First-principles data

According to DFT (LDA), N,Cl-codoped tetragonal ZrO$_2$ (P42/nmc) with anion-site fractions of 3.12% N and 3.12% Cl (stress-free, Zr32O60N2Cl2 cell) (remark: the same calculation in r2SCAN+rVV10 missed its lab check; the tetragonal cell is distorted, and is tetragonal only on average) has an energy relative to the polar Pca21 phase of 22.2 meV per formula unit.
According to optB88-vdW on rev-vdW-DF2 geometries, an ordered monolayer of the carboxylic acid C13H10O2 (R-COOH → RCOO* + ½ H2, R = biphenyl-4-yl) on bare Al(111) substrate (4.84 molecules per nm², 2 per cell) (remark: not checked against measurements; noisy by about 0.05 eV) has a work function of the uncoated surface of 4.21 eV.
According to rev-vdW-DF2 on r2SCAN+rVV10 geometries, one NO molecule in Si$_{22}$C$_{22}$O$_{33}$H$_{66}$ model of organosilicate glass (SiCOH) with a methyl-to-silicon ratio of 1 (at one cell's lowest site, centred 1.07 Å from the nearest atom of the undisturbed glass, closest contact O to H 2.72 Å) (remark: not checked against measurements; the glass is a bond-switching model; the search can miss sites where the gas takes an electron or reacts) has a solution energy (from the free gas, negative if bound) of -0.20 eV.
According to r2SCAN molecular dynamics, the recoil ejection of Mg from the surface of MgO(100) with each replaced O exchanged for 2 Cl, 5.7 per nm², starting from the bare surface (kick along the outward normal to the Mg atom, which has 6 Mg-Cl bonds to the surface and lies 1.42 Å below the highest atom, 1.41 nm² cell at 0 K, one trajectory after a recoil of 11.52 eV) has a kinetic energy of the Mg along the normal (at 125.96 fs) of 0.84 eV.